| Compound | Space group | Case | Theory | Remark | Result |
|---|---|---|---|---|---|
| KLiS | - | (100) film, about 13 Å thick, with Cs for the outermost K | r2SCAN | - | ionization potential 3.47 eV |
| Pt$_5$AgZn$_6$ | No. 65 | (010) facet, slab thickness = 6.0 Å | HSE06 | - | density of states within about 0.2 eV of the Fermi energy 0.234 states/eV per atom |
| IrSF | P3m1 | sheet, 1 layer | rVV10 | - | energy of cleavage 0.51 J/m2 |
| CrNiP | No. 189 | neutral P monovacancy (9-fold site), supercell size: 27 atoms | HSE06 | - | density of states within about 0.4 eV of the Fermi energy 0.322 states/eV per atom; spin polarisation near the Fermi level 25.51 %; total spin moment m$_s$ of the cell 29.01 μ_B; maximum local spin moment 3.455 μ_B |
| hcp ruthenium | No. 194 | (10$\bar{1}$1) facet, slab thickness = 6.1 Å | PET-OMat-S (machine-learned potential) | - | γ$_{surf}$ 2.93 J/m2 |
| Fr$_5$AgSb$_2$ | No. 166 | - | HSE06 | - | calculated widest gap in the density of states around E$_F$ 0.740 eV; calculated energy separation between the highest filled and lowest empty states 0.740 eV |
| PtGeTe | No. 29 | (010) facet, slab thickness = 18.9 Å | r2SCAN+rVV10 | doubtful: it includes the strain energy of another functional's geometry | γ$_{surf}$ 0.85 J/m2 |
| Nb$_2$WMo$_4$ | No. 160 | Sn-for-Nb substitution (site 1 of 2), 1-in-8 replacement | HSE06 | - | ΔE$_{sub}$ 1.00 eV |
| K$_2$Cu$_3$Ge$_5$O$_{14}$ | No. 2 | In-for-Ge substitution (site 3 of 3), 1-in-5 replacement | MS0 | doubtful | calculated widest gap in the density of states around E$_F$ 0.645 eV |
| Ba4Ga2O | P21/m | Al substituting for Ga (7-fold site), 1 in 8 | PET-OMat-S (machine-learned potential) | - | ΔE$_{sub}$ 0.46 eV |
| Pb5S3Te2 | R-3m | (010) surface, 8.7 Å film | HSE06 | doubtful: it includes the strain energy of another functional's geometry | γ$_{surf}$ 0.20 J/m2 |
| Ga$_7$P$_5$Sb$_2$ | No. 8 | Zn-for-Ga substitution (site 3 of 7), 1-in-21 replacement | r2SCAN+rVV10 | doubtful | total spin moment m$_s$ of the cell 0.110 μ_B; maximum local spin moment 0.015 μ_B |